DFT results

Q: What does r2SCAN give for zircon-type lutetium phosphate (space group I4_1/amd) (uniaxially strained by +3% along [001], zero transverse strain)?
A: The average distance from each atom to its closest neighbor is 1.668 Å, the min. Lu–1NN distance is 2.268 Å and the d_max from Lu to its first coordination shell is 2.405 Å.

Q: What does r2SCAN give for TiZn2Sb (space group I-4m2) (on the lattice of ZrZn2Sb)?
A: The average distance from each atom to its closest neighbor is 2.833 Å and the mean distance d_avg of the 12 nearest atoms from the Ti site is 2.985 Å.

Q: What does r2SCAN give for B2 potassium hydride ((001) plane strained biaxially by +2.4%) (remark: doubtful)?
A: The average distance from each atom to its closest neighbor is 2.965 Å, the min. H–1NN distance is 2.965 Å and the d_max from H to its first coordination shell is 2.965 Å.

Task: estimate the r2SCAN result for tetragonal Y2SiAlC (space group P4/mmm) (with the lattice vectors of Y2GaAlC).
Answer: average distance from each atom to its closest neighbor 2.406 Å and mean distance d_avg of the 22 nearest atoms from the Si site 3.604 Å

Task: estimate the r2SCAN result for tetragonal HfTiZrSn (space group P4mm) (with the lattice vectors of HfTiNbSn).
Answer: average distance from each atom to its closest neighbor 2.916 Å and mean distance d_avg of the 14 nearest atoms from the Zr site 3.153 Å

Task: estimate the HSE06 result for monoclinic AgZnAlS3 (space group Cm) (with the lattice vectors of AgZnGaS3).
Answer: average distance from each atom to its closest neighbor 2.314 Å and mean distance d_avg of the 4 nearest atoms from the Al site 2.281 Å

Task: estimate the r2SCAN result for Sc3Cu4Si2 (space group P-62m) (on the lattice of Sc3Zn4Si2).
Answer: average distance from each atom to its closest neighbor 2.565 Å and average distance from the Cu site to the atoms in its nearest-neighbour shell 2.789 Å

Task: estimate the r2SCAN result for tetragonal Co5Al4Ge (space group P4/mmm) (uniaxially strained by +1% along [001], zero transverse strain).
Answer: average distance from each atom to its closest neighbor 2.455 Å, min. Co–1NN distance 2.443 Å and d_max from Co to its first coordination shell 2.906 Å

Task: estimate the HSE06+D3 result for rhombohedral calcium thioaluminate (space group R-3m) (+4.5% [1-100]/[0001] shear strain).
Answer: average distance from each atom to its closest neighbor 2.286 Å, min. S–1NN distance 2.144 Å and d_max from S to its first coordination shell 2.359 Å

Q: What does r2SCAN give for tetragonal ordered Ge0.25Si0.75 (space group P-4m2) (uniaxially strained by +2.4% along [100], zero transverse strain)?
A: The average distance from each atom to its closest neighbor is 2.385 Å, the min. Si–1NN distance is 2.369 Å and the d_max from Si to its first coordination shell is 2.423 Å.

Q: What does r2SCAN give for rhombohedral MgZn3S3Se (space group R3m) (with the lattice vectors of CdZn3S3Se)?
A: The average distance from each atom to its closest neighbor is 2.395 Å and the mean distance d_avg of the 4 nearest atoms from the Mg site is 2.477 Å.

Q: What does r2SCAN give for Sr2ZnAsBi (space group P21/m) (on the lattice of Sr2ZnPBi)?
A: The average distance from each atom to its closest neighbor is 2.682 Å and the average distance from the As site to the atoms in its nearest-neighbour shell is 2.332 Å.

Task: estimate the r2SCAN result for Ba4N2HI (space group R-3m) (on the lattice of Ba4N2HBr).
Answer: average distance from each atom to its closest neighbor 2.892 Å and mean distance d_avg of the 6 nearest atoms from the I site 3.579 Å

Task: estimate the r2SCAN result for In5As2Sb3 (space group Imm2) (-4.5% biaxial strain in the (001) plane, other dimensions held).
Answer: average distance from each atom to its closest neighbor 2.645 Å, min. In–1NN distance 2.582 Å and d_max from In to its first coordination shell 2.756 Å

Task: estimate the r2SCAN result for Sc3SnO (space group Pm-3m) (on the lattice of La3SnO).
Answer: average distance from each atom to its closest neighbor 2.737 Å and mean distance d_avg of the 2 nearest atoms from the Sc site 2.527 Å

Task: estimate the r2SCAN result for rhombohedral KLaIn2Br6 (space group R3) (with the lattice vectors of KYIn2Br6).
Answer: average distance from each atom to its closest neighbor 3.018 Å and mean distance d_avg of the 6 nearest atoms from the La site 2.939 Å

Task: estimate the r2SCAN result for tetragonal SrCa2LaNi (space group P4/mmm) (-2.25% biaxial strain parallel to (100), zero out-of-plane strain).
Answer: average distance from each atom to its closest neighbor 2.972 Å, min. Sr–1NN distance 3.867 Å and d_max from Sr to its first coordination shell 4.090 Å

Task: estimate the r2SCAN result for tetragonal Y2Sc2Si2N (space group I4/mmm) (with the lattice vectors of Y2Sc2Ge2N).
Answer: average distance from each atom to its closest neighbor 2.485 Å and mean distance d_avg of the 9 nearest atoms from the Si site 3.014 Å

Task: estimate the r2SCAN result for La6SbPSe4 (space group C2/m) (on the lattice of La6AsPSe4).
Answer: average distance from each atom to its closest neighbor 3.020 Å and mean distance d_avg of the 6 nearest atoms from the Sb site 3.129 Å

Q: What does r2SCAN give for β1-Cu3Al (space group Fm-3m) (+2% biaxial strain parallel to (111), zero out-of-plane strain)?
A: The average distance from each atom to its closest neighbor is 2.504 Å, the min. Cu–1NN distance is 2.503 Å and the d_max from Cu to its first coordination shell is 2.549 Å.

Q: What does r2SCAN give for monoclinic Li4Sr3SnPbN6 (space group Cm) (with the lattice vectors of Li4Sr3SnGeN6)?
A: The average distance from each atom to its closest neighbor is 2.084 Å and the mean distance d_avg of the 4 nearest atoms from the Pb site is 2.198 Å.

Task: estimate the HSE06 result for tetragonal AuInI4 (space group I-4) (with the lattice vectors of AgInI4).
Answer: average distance from each atom to its closest neighbor 2.758 Å and mean distance d_avg of the 4 nearest atoms from the Au site 2.808 Å

Q: What does r2SCAN give for rhombohedral Ga3Al2N4P (space group R3m) (+1% biaxial strain parallel to (10-10), zero out-of-plane strain)?
A: The average distance from each atom to its closest neighbor is 1.969 Å, the min. N–1NN distance is 1.906 Å and the d_max from N to its first coordination shell is 2.001 Å.

Task: estimate the r2SCAN result for monoclinic MgLa2TiO6 (space group C2/m) (uniaxially strained by +2.4% along [001], zero transverse strain).
Answer: average distance from each atom to its closest neighbor 2.068 Å, min. Ti–1NN distance 1.967 Å and d_max from Ti to its first coordination shell 1.971 Å